Simulation summary

## Al2O3(0001) (α phase, clean surface), surface Al atom (bonded to 3 O, and to O of the adsorbate; 0.4 Å above the adsorbate-free surface's top heavy atom) beside reacted AlMe2(OiPr) (split into C4H10AlO (on Al and O) and CH3 (on Al)), surface coverage 0.73 nm⁻²
r2SCAN ΔSCF on r2SCAN+rVV10 geometries results
remark: its lab check passed, but had no case like this; its calibration, in a metal, may not carry over; other products may be lower
core-level Al 2p3/2 binding energy (from the vacuum level of the adsorbate-free surface, calibrated to one measured line): 78.93 eV

## clean NiAl(110) surface, surface Al atom (bonded to 6 Ni and 2 Al, and to C and Al of the adsorbate; 0.3 Å above the adsorbate-free surface's top heavy atom) beside intact adsorbed AlMe3, surface coverage 1.08 nm⁻²
r2SCAN ΔSCF on r2SCAN+rVV10 geometries results
remark: its lab check passed, but had no case like this; its calibration, in a metal, may not carry over
core-level Al 2p3/2 binding energy (from the Fermi level, calibrated to one measured line): 72.69 eV

## OH-terminated α-cristobalite SiO2(101) bearing 4.9 single Si–OH groups per square nanometer, Al atom (in C12H31AlN3; bonded to 3 N, and to O of the surface) of reacted Al(NEt2)3 (turned into C12H31AlN3 (with H from the slab, on O)), surface coverage 0.61 nm⁻²
r2SCAN ΔSCF on r2SCAN+rVV10 geometries results
remark: its lab check passed, but had no case like this; its calibration, in a metal, may not carry over; other products may be lower
core-level Al 2p3/2 binding energy (from the vacuum level of the adsorbate-free surface, calibrated to one measured line): 79.12 eV

## clean RuAl(110) surface, surface Al atom (bonded to 6 Ru and 4 Al, and to F and C of the adsorbate; level with the adsorbate-free surface's top heavy atom) beside reacted hexafluorobutadiene (split into 3 × F (on Al and Ru) and C4F3 (on Al and Ru)), surface coverage 1.00 nm⁻²
PBEsol ΔSCF on r2SCAN+rVV10 geometries results
remark: its lab check passed, but had no case like this; its calibration, in a metal, may not carry over; other products may be lower
core-level Al 2p3/2 binding energy (from the Fermi level, calibrated to one measured line): 72.78 eV

## pristine aluminum (111) substrate, surface Al atom (bonded to 8 Al, and to 2 O of the adsorbate; 0.2 Å above the adsorbate-free surface's top heavy atom) beside reacted O2 (split into 2 × O (on Al)), surface coverage 0.91 nm⁻²
PBEsol ΔSCF on r2SCAN+rVV10 geometries results
remark: its lab check passed, but had no case like this; other products may be lower
core-level Al 2p3/2 binding energy (from the Fermi level, calibrated to one measured line): 73.55 eV
core-level Al 2p3/2 binding-energy shift (relative to the substrate's own line): 0.91 eV